First-principles data

- SiF2(CH3)2 adsorbed on the W (110) facet: rev-vdW-DF2 nearest surface W distance from adsorbate F 2.45 Å, d_C–Si of the adsorbed species 1.84 Å, longest Si-F bond length in the adsorbate 1.65 Å